DFT results

When NaNbOCl4 (C2) is calculated with r2SCAN+rVV10, the average volume per atom is 23 Å³ per atom.

We ran r2SCAN on Mg₂AsH (P2₁/m) and found that its average volume per atom is 21 Å³ per atom.

We ran r2SCAN on Na3U3SnS8 (R-3m) and found that its average volume per atom is 25 Å³ per atom.

We ran r2SCAN on Na₂CrUS₄ (P2/m) and found that its average volume per atom is 21 Å³ per atom.

When FrTmHgSe₃ (Cmcm) is calculated with r2SCAN+rVV10, the average volume per atom is 31 Å³ per atom.

We ran r2SCAN on MgSc₂TaN₄ (P2/m) and found that its average volume per atom is 11 Å³ per atom.

We ran r2SCAN on barium hexafluoridoplatinate(IV) (R3̄) and found that its average volume per atom is 14 Å³ per atom.

When Sr₃In₂Ge₂ (Immm) is calculated with r2SCAN, the average volume per atom is 31 Å³ per atom.